| Compound | Symmetry | Functional | Result |
|---|---|---|---|
| La2FeSi3 | Fmmm | r2SCAN | 5d-projected electron count per La site in the occupied bands 2.2; EF-referenced center of mass of the occupied La 5d partial DOS -2.26 eV; 4f-projected electron count per La site in the occupied bands 0.2; EF-referenced center of mass of the occupied La 4f partial DOS -1.55 eV; 3d-projected electron count per Fe site in the occupied bands 6.7; EF-referenced center of mass of the occupied Fe 3d partial DOS -2.34 eV |
| Ag2 Rb2 Se4 Th1 | C2/m, No. 12 | r2SCAN+rVV10 | 4p-projected electron count per Rb site in the occupied bands 6.0; centroid of the occupied Rb 4p PDOS (E_VBM = 0) -11.12 eV; 4d-projected electron count per Ag site in the occupied bands 9.8; centroid of the occupied Ag 4d PDOS (E_VBM = 0) -3.77 eV; 6d-projected electron count per Th site in the occupied bands 2.3; 5f-projected electron count per Th site in the occupied bands 0.6 |
| Na3Ag(CO3)2 | C2/m | r2SCAN | 4d-projected electron count per Ag site in the occupied bands 9.9; centroid of the occupied Ag 4d PDOS (E_VBM = 0) -2.16 eV; 2p-projected electron count per C site in the occupied bands 1.4; centroid of the occupied C 2p PDOS (E_VBM = 0) -7.01 eV; 2p-projected electron count per O site in the occupied bands 4.9; centroid of the occupied O 2p PDOS (E_VBM = 0) -4.10 eV |
| M'-ytterbium orthotantalate | - | r2SCAN | 2p-projected electron count per O site in the occupied bands 4.9; centroid of the occupied O 2p PDOS (E_VBM = 0) -2.55 eV |
| Bi2 Ga2 O7 Rb2 | P-3m1, No. 164 | r2SCAN | 4s-projected electron count per Ga site in the occupied bands 0.5; centroid of the occupied Ga 4s PDOS (E_VBM = 0) -4.87 eV; 4p-projected electron count per Ga site in the occupied bands 0.8; centroid of the occupied Ga 4p PDOS (E_VBM = 0) -2.65 eV; 2p-projected electron count per O site in the occupied bands 5.0; centroid of the occupied O 2p PDOS (E_VBM = 0) -1.37 eV |
| Ga1 Hf1 Ir2 | P4/mmm, No. 123 | r2SCAN | 4p-projected electron count per Ga site in the occupied bands 2.3; EF-referenced center of mass of the occupied Ga 4p partial DOS -4.57 eV |
| C1 Co2 Mg1 Ni1 | P4/mmm, No. 123 | r2SCAN | 3d-projected electron count per Co site in the occupied bands 7.8; EF-referenced center of mass of the occupied Co 3d partial DOS -2.34 eV; 3d-projected electron count per Ni site in the occupied bands 8.8; EF-referenced center of mass of the occupied Ni 3d partial DOS -2.09 eV; 2p-projected electron count per C site in the occupied bands 3.6; EF-referenced center of mass of the occupied C 2p partial DOS -5.56 eV |
| Mn3 Ni2 P3 Rh1 | Amm2, No. 38 | r2SCAN | 3d-projected electron count per Mn site in the occupied bands 5.6; EF-referenced center of mass of the occupied Mn 3d partial DOS -3.13 eV; 3d-projected electron count per Ni site in the occupied bands 8.9; EF-referenced center of mass of the occupied Ni 3d partial DOS -2.62 eV; 4d-projected electron count per Rh site in the occupied bands 8.3; EF-referenced center of mass of the occupied Rh 4d partial DOS -3.71 eV |